DFT results

crystal, space group, system, method, remark, result
"NHNH* on F-precovered Rh(111), 11.9 F nm⁻²", -, 1.01 nm² cell, r²SCAN+rVV10//rev-vdW-DF2, the same calculation in rev-vdW-DF2 missed its lab check on clean surfaces; the slab's lower magnetic state isn't used, adsorption energy (negative if bound) -2.62 eV; change in adsorption energy from the clean surface (positive if weaker) -0.36 eV
Al substituting for Rh at the Σ5 (310)[001] symmetric tilt grain boundary in RhAl with the CsCl structure, -, one antisite atom per 0.84 nm², DFT-r2SCAN, not checked against measurements, segregation energy from a substitutional site in bulk RhAl (negative if bound) (most stable site) -2.02 eV
"dissociative electron ionisation of an isolated SnHBr2 molecule into SnBr2⁺, atomic hydrogen and 2 outgoing electrons", -, -, ωB97M-V//ωB97X-D3(BJ), not checked against measurements, thermochemical threshold energy at 0 K 10.60 eV
methylated a-SiO2 (SiOCH model) with 2.8 Si-CH3 and 1.4 OH per nm², -, "inhibitor layer of CF3COOH (bound by CF3COOH + OH* → C2O2F3* + H2O), 1.45 nm² cell", HSE06-D3(BJ)//r²SCAN+rVV10, r2SCAN+rVV10 missed its lab check on layers' densities and losses; another form might fill its gaps; one patch of a glass that a learned potential made; the slab may have a lower form; this layer may not form, reaction energy per added molecule (from 0 to 0.7 per nm²) -0.01 eV; reaction energy per added molecule (from 0.7 to 1.4 per nm²) 0.97 eV
SrSnP, P4/nmm, r2SCAN structure, r²SCAN+SOC + Boltzmann transport with a constant mean free path, "the same calculation in r2SCAN missed its lab check; without dispersion, so weakly bound layers or chains may lie too far apart; so anisotropic that a polycrystal's value can lie far from the mean", ordinary weak-field Hall coefficient at 295 K (negative if electron-like) (field along a) 2.13 ×10⁻¹⁰ m³/C; ordinary weak-field Hall coefficient at 295 K (negative if electron-like) (field along c) -2.78 ×10⁻¹⁰ m³/C; ordinary weak-field Hall coefficient at 295 K (negative if electron-like) (averaged over directions) 0.492 ×10⁻¹⁰ m³/C
InGaZnO4 in the amorphous state, -, "Ga atom (neighbours O at 1.83, 1.85, 1.86 and 1.87 Å; nearest metal Zn at 3.08 Å; 2.39 Å from the defect) at interstitial H (charge 0; as H on metal; nearest metals Zn at 1.7 Å, Ga at 2.4 Å, In at 2.7 Å, Zn at 2.8 Å and Ga at 2.9 Å)", LAK on r²SCAN geometries, a learned potential made the glass; the structure isn't a minimum in HSE06; this form is never the stable one in HSE06, net s spin on the atom (in its PAW sphere) -0.003 electrons; net p spin on the atom (in its PAW sphere) -0.004 electrons; net d spin on the atom (in its PAW sphere) -0.001 electrons
Si28B6P4O75 model of BPSG with three B and two P for every 14 Si, -, "one HCl molecule, at one cell's bottleneck, in a ring of 8 Si, 2 B, 1 P and 11 O atoms, centred 1.31 Å from the nearest atom of the undisturbed glass, closest contact H to O 2.19 Å", rev-vdW-DF2 on r²SCAN+rVV10 geometries, "not checked against measurements; the glass is a bond-switching model; for the intact gas, which may also react with the glass", "barrier to permeation (highest point of the easiest path through the glass, relative to the free gas) 1.36 eV; barrier to diffusion (highest point of the easiest path through the glass, relative to the lowest site) 1.72 eV"
gas-phase reaction Al(iPr-amd)(CH3)2 → Al(CH3)2 + iPr-amd, -, "iPr-amd: N,N'-diisopropylacetamidinate", ωB97M-V//PBE0-D3(BJ), not checked against measurements, reaction enthalpy at 298 K 516.9 kJ/mol
pair of neutral Sn and Re atoms in vacuum, -, lowest electronic state found, scalar-relativistic r²SCAN, -, energy of the next electron configuration found above the lowest (1.8 Å apart) 0.78 eV
the aqueous equilibrium [Ru(H2O)6]³⁺ + H2NSO3⁻ ⇌ [Ru(H2NSO3)(H2O)5]²⁺ + H2O, -, "ligand, in any protonation state: sulfamate", r²SCAN-D4/SMD//B3LYP-D4 with 12 explicit outer waters, the same calculation in ωB97M-V/SMD missed its lab check; the method's mean absolute error on like measurements is 1.9 log units, log10 of the binding constant at 25 °C 6.7
diamond cubic elemental silicon, -, "N-vacancy complex (V_Si–N_Si), charge +1, C3v symmetry, local vibrational mode: the only one, 2-fold degenerate", RPBE at r²SCAN's lattice, -, "harmonic wavenumber (64-site cell, one k-point) 655 cm-1"
gaseous CaI2⁺, -, "doublet, rearranged, cation of: calcium diiodide", ωB97X-D3(BJ), -, harmonic wavenumber (mode 1 of 3 in ascending order) 113 cm-1; harmonic wavenumber (mode 2 of 3 in ascending order) 201 cm-1; harmonic wavenumber (mode 3 of 3 in ascending order) 290 cm-1
hafnium zirconate (HfZrO4), Pc, "vacancy–C complex (V_O–C_O), polar orthorhombic phase, Hf and Zr in alternate (001) planes, charge -1, spin 1/2, on the O site with 1 Hf and 2 Zr at a mean 2.11 Å and the O site with 2 Hf and 2 Zr at a mean 2.19 Å, about C1 symmetry, nucleus: O with 2 Hf at 2.03 to 2.12 Å and 1 Zr at 2.17 Å, 3.19 Å from the atom with the most spin", r²SCAN on HSE06 geometries, this charge is never the stable one, quadrupole coupling eQVzz/h of ¹⁷O 1.36 MHz; net spin on the atom (in its Voronoi cell) 0.044 electrons
lithium metatantalate (LiTaO3), R3c, "LiNbO3-type structure, in tension along [0001], other stresses relaxed", DFT-r2SCAN, past the first instability in r2SCAN, "transverse strain (along [2-1-10], at 15% tensile strain) -2.9 %; transverse strain (along [2-1-10], at 17.5% tensile strain) -3.2 %; transverse strain (along [2-1-10], at 20% tensile strain) -3.2 %; transverse strain (along [2-1-10], at 22.5% tensile strain) -3.1 %; transverse strain (along [2-1-10], at 25% tensile strain) -3.0 %; transverse strain (along [2-1-10], at 27.5% tensile strain) -2.8 %"
gas-phase electron-impact dissociative ionization SnH2(SiH3) + e⁻ → SnH2⁺ (weakly bound complex) + SiH3 + 2e⁻, -, -, PBE0-D3(BJ)//ωB97X-D3(BJ), not checked against measurements, thermochemical threshold energy at 0 K 9.55 eV
substitutional N on the O site in amorphous Ga-Zn-O (Ga:Zn = 2:1), -, "at an O site originally bonded to Ga at 1.84 Å, Ga at 1.88 Å, Zn at 1.96 Å", DD-PBE0, "a learned potential made the glass; not checked against measurements, and a related check on crystals missed; a single hole may be bound too weakly; one site in one model", effective correlation energy U -0.11 eV
a-Si:H with 10 at.% H (H12Si108 model), -, "one H2O molecule, at one cell's bottleneck, in a ring of 8 Si atoms, centred 1.77 Å from the nearest atom of the undisturbed glass, closest contact O to Si 1.91 Å, at the transition state", r²SCAN+rVV10, "a learned potential made the glass; bonds of the glass change; for the intact gas, which may also react with the glass; a lower path may be missing", harmonic wavenumber of the guest with the glass held still (7th highest mode) 350 cm-1; harmonic wavenumber of the guest with the glass held still (8th highest mode) 280 cm-1
gas-phase reaction SiMe3(OMe) + H2O → SiMe3(OH) + MeOH, -, -, r²SCAN-D4//PBE0-D3(BJ), not checked against measurements, reaction enthalpy at 298 K 3.5 kJ/mol
pristine Cu(100), -, "reaction Hf(NEtMe)4 → Hf(NEtMe)3* + NEtMe* (Hf(NEtMe)4 = tetrakis(ethylmethylamido)hafnium), 1.01 nm² cell", r²SCAN+rVV10, not checked against measurements, "reaction energy (from the separated reactants to the adsorbed products, with the surface annealed) -2.49 eV"
an isolated pair of neutral Cd and Pt atoms, -, "lowest electronic state found, relative to the separate atoms", scalar-relativistic r²SCAN, not checked against measurements, interaction energy (0.4 Å apart) 8265.9 eV; interaction energy (0.45 Å apart) 5741.0 eV; interaction energy (0.5 Å apart) 4113.4 eV; interaction energy (0.6 Å apart) 2263.8 eV; interaction energy (0.7 Å apart) 1299.0 eV; interaction energy (0.8 Å apart) 762.2 eV
"aqueous conversion of [Ru(C6H5O2)(H2O)4]²⁺ (octahedral, doublet, ligand bound by 1 phenolic O and 1 phenolic OH, protonated at coordinated phenolic O) to [Ru(C6H6O2)(OH)(H2O)4]²⁺ (octahedral, doublet, ligand bound by 1 phenolic OH, protonated at coordinated phenolic O and phenolic O)", -, "balanced by liquid water; ligand, in any protonation state: catecholate", PBE0-D3(BJ)/SMD//B3LYP-D4 with no outer waters, not checked against measurements, standard Gibbs energy change at 25 °C 42.0 kJ/mol
polar orthorhombic (Pca21) Hf0.5Zr0.5O2 with Ba on 3.12% of the cation sites and compensating vacancies on 1.56% of the O sites, -, "stress-free, one quasi-random Zr16Hf15BaO63 cell", DFT (LDA), not checked against measurements, Hill bulk modulus 213 GPa; Hill shear modulus 107 GPa
ionizing electron–FeH2(CO)4 collision producing FeH2(CO)3 + CO⁺ + 2e in the gas phase, -, -, r²SCAN-D4//ωB97X-D3(BJ), not checked against measurements, thermochemical threshold energy at 0 K 16.00 eV
"p(2×2)-O/Ir(111) (0.25 ML, fcc hollow)", -, "N atom (bonded to N and O) of intact adsorbed N2O, coverage 0.98 per nm²", r²SCAN ΔSCF on r²SCAN+rVV10 geometries, "not checked against measurements; at best metastable, as a reacted form is lower", "core-level N 1s binding-energy shift (relative to N bonded to N and O in gaseous N2O, after adding the adsorbate-free surface's work function) -3.86 eV; initial-state part of the N 1s shift (relative to N bonded to N and O in gaseous N2O, after adding the adsorbate-free surface's work function) 1.06 eV; final-state (screening) part of the N 1s shift (relative to N bonded to N and O in gaseous N2O, after adding the adsorbate-free surface's work function) -4.92 eV"